* slab of orthorhombic Hf₀.₅Zr₀.₅O₂ between the (001) faces of two tungsten electrodes, with a further 6.0 O atoms per square nanometre, added F atom (bonded to 2 Zr at 2.05 to 2.13 Å with an angle of 133°; 2.4 Å into the orthorhombic Hf0.5Zr0.5O2 from the electrode's outer plane that the polarization points towards) at F on O's site (2.4 Å into the orthorhombic Hf0.5Zr0.5O2 from the electrode's outer plane that the polarization points towards) in a stack: PBEsol ΔSCF on r2SCAN geometries (remark: atoms' shifts narrowly missed their lab check; one small model of the interface; the stack has a lower, rebuilt form; the oxide's binding energies are probably too high) F 1s BE (vs. E_F, calibrated to one measured line) 685.50 eV
* bare, unpassivated (001) surface of the monoclinic polymorph of HfO₂, F atom (in C5HF6O2; bonded to C; F-C 1.35 Å; one of 3 alike) of reacted hexafluoroacetylacetone (enol) (split into C5HF6O2 (on Hf and O) and H (on O)), coverage 0.95 per nm²: r2SCAN ΔSCF on r2SCAN+rVV10 geometries (remark: its lab check passed, but had no case like this; the surface is metastable, as it has a lower form; other products may be lower) E_B(F 1s) (adsorbate-free surface E_vac = 0, calibrated to one experimental line) 692.66 eV
* bare Al(111) slab, F atom (bonded to Mo; F-Mo 1.85 Å) of intact adsorbed MoF6, coverage 0.91 per nm²: r2SCAN ΔSCF on r2SCAN+rVV10 geometries (remark: its lab check passed, but had no case like this; at best metastable, as a reacted form is lower) F 1s binding energy (referenced to the Fermi level, calibrated to one measured line) 683.80 eV
* bare Mo(110), F atom (bonded to C, and to Mo of the surface; one of 2 alike) of intact adsorbed CF3, coverage 0.89 per nm²: r2SCAN ΔSCF on r2SCAN+rVV10 geometries (remark: its lab check passed, but had no case like this) F 1s binding energy (referenced to the Fermi level, calibrated to one measured line) 686.36 eV
* bare TiN(100), F atom (bonded to Ti, and to Ti of the surface; one of 4 alike) of intact adsorbed TiF4, coverage 0.86 per nm²: r2SCAN ΔSCF on r2SCAN+rVV10 geometries (remark: its lab check passed, but had no case like this) F 1s binding energy (referenced to the Fermi level, calibrated to one measured line) 685.30 eV
* α-cristobalite SiO₂ (101) with silanol number α_OH = 4.9 nm⁻² (single silanols), F atom (in a molecule with no bond to the surface; bonded to Br) of intact adsorbed BrF3, coverage 0.61 per nm²: PBEsol ΔSCF on r2SCAN+rVV10 geometries (remark: its lab check passed, but had no case like this; less sure, as electrons probably drifted into a level that the hole pulls down) E_B(F 1s) (adsorbate-free surface E_vac = 0, calibrated to one experimental line) 692.02 eV
* AlN(10-10), with one OH on each top Al and one H on each top N, F atom (bonded to W, and to Al of the surface; accepting an H bond from N) of intact adsorbed WF6, coverage 1.08 per nm²: HSE06 ΔSCF on r2SCAN+rVV10 geometries (remark: its lab check passed, but had no case like this; the surface is metastable, as it has a lower form; partly dissociated, with a bond stretched by over 18%; at best metastable, as a reacted form is lower; a bond of the surface opens) E_B(F 1s) (adsorbate-free surface E_vac = 0, calibrated to one experimental line) 690.88 eV
* clean rutile-SnO₂(110) slab, F atom (in F5Mo; bonded to Mo; F-Mo 1.82 Å; one of 3 alike) of reacted MoF6 (split into F5Mo (on O and Sn) and F (on Sn)), coverage 0.78 per nm²: r2SCAN ΔSCF on r2SCAN+rVV10 geometries (remark: its lab check passed, but had no case like this; other products may be lower; less sure, as electrons probably drifted into a level that the hole pulls down) E_B(F 1s) (adsorbate-free surface E_vac = 0, calibrated to one experimental line) 691.93 eV